DFT results

compound, space group, system, theory, remark, result
SnInAu, P63mc, "neutral Sn vacancy, 24 atoms/cell", PBEsol, -, density of electronic states g(E) within roughly 0.4 eV on either side of the Fermi level 0.434 states/eV per atom
AlNiPtMg, F-43m, "neutral Pt vacancy, relative to the pure elements, supercell of 32 atoms", HSE06, doubtful: it includes the strain energy of another functional's geometry, E_form 1.9 eV
Ti4SiN2, Cmcm, -, HSE06, -, cell volume per atom 12 Å³ per atom
sodium hexachlorozirconate(IV), R-3, -, evGW0@r2SCAN, -, calculated smallest direct gap 6.868 eV
Zr7Hf2 (10-10) surface, P-62m, film thickness 22.4 Å, r2SCAN+SOC, doubtful: it includes the strain energy of another functional's geometry, surface energy per unit area 1.8 J/m2
thortveitite (scandium pyrosilicate), -, -, PBEsol, -, total (electronic + ionic) dielectric constant 10
NbZr5CN5, P4/mmm, "Sb at the Nb position, 1 out of 4", BEEF-vdW, -, ΔE_sub 4.9 eV
Hf5S3Se5Te2, P3m1, "P substituting for Se (site 2 of 5), 1 in 15", rVV10, -, density of electronic states g(E) within roughly 0.4 eV on either side of the Fermi level 0.196 states/eV per atom
SnSbAs2, R3m, "Cd substituting for Sb, 1 in 7", GAM, doubtful: it includes the strain energy of another functional's geometry, ΔE_sub 0.9 eV
VW3S7Se, Pm, "neutral S vacancy (site 4 of 7), 24 atoms/cell", LDA, -, density of electronic states g(E) within roughly 0.4 eV on either side of the Fermi level 0.388 states/eV per atom
TlI3, Pnma, "(010) surface, 12.4 Å film", r2SCAN, -, calculated E_g 1.8 eV
Sc3RhGaAl2Sn2, -, "(010) film, about 12 Å thick ({10-10} on the underlying hexagonal axes), with Zr for the outermost Sc", HSE06, -, calculated E_g 0.0 eV
BiInRbH, R3m, -, HSE06, -, calculated maximum bandgap in the neighbourhood of the Fermi energy 0.420 eV; calculated highest occupied to lowest unoccupied eigenvalue gap 0.420 eV
Pd3S, Cmcm, "Ag at the Pd position (9-fold site), 1 out of 24", PBEsol, -, density of electronic states g(E) within roughly 0.4 eV on either side of the Fermi level 0.500 states/eV per atom
GaZr3O (1 0 0) surface, Cmcm, film thickness 5.2 Å, PBEsol, -, density of electronic states g(E) within roughly 0.2 eV on either side of the Fermi level 0.999 states/eV per atom
Ti2GeN, R-3m, "Si substituting for Ge, 1 in 7", PBEsol, -, density of electronic states g(E) within roughly 0.4 eV on either side of the Fermi level 0.654 states/eV per atom
BiSn2SbSe4S, Cm, -, r2SCAN, -, cell volume per atom 29 Å³ per atom
GaTa2C MAX phase, P63/mmc, "Zn at the Ta position, 1 out of 16", PBEsol, -, density of electronic states g(E) within roughly 0.4 eV on either side of the Fermi level 0.329 states/eV per atom
PdBaP, P-6m2, -, PET-MAD-S 1.6 (machine-learned potential), without LO-TO splitting, highest optical phonon frequency at Γ 252 cm⁻¹
Ir6VNb, P-6m2, -, MACE-MPA-0 (machine-learned potential), -, K_0 339 GPa
Pb2GeO4, Fddd, -, PBEsol0, -, cell volume per atom 16 Å³ per atom
FeMnCaSi2, I-4m2, -, v2-sregTM, -, density of electronic states g(E) within roughly 0.2 eV on either side of the Fermi level 0.404 states/eV per atom; spin polarization ratio near the Fermi energy -10.32 %; largest local magnetic moment (spin contribution) 2.331 μB
Pt2Nb3Ti4 (0001) surface, P-3m1, film thickness 8.4 Å, HSE06, -, calculated E_g 0.0 eV
K2C4N4IBr, C2/m, -, LDA, doubtful: it includes the strain energy of another functional's geometry, E_f 0.1 eV atom⁻¹